Computed values

[vdW-DF3-opt2] AgCu3 (P4/nmm, no. 129), (0 0 1) surface, film thickness 13.7 Å: WF = 4.68 eV
[r2SCAN] MgTi2Pt2 (P4/mbm), neutral C interstitial, 30-atom cell: DOS within ~0.4 eV of EF = 0.569 states/eV per atom
[rVV10] HgPtCl6 (C2/m, no. 12), sheet, 3-layer: cleavage energy Ecl = 0.33 J/m²
[r2SCAN] MgGa3 (I4/mmm, no. 139), neutral point defect V(Mg), 36-atom supercell: average outward breathing displacement of the defect's nearest neighbours = -0.117 Å, maximum host-atom displacement = 0.220 Å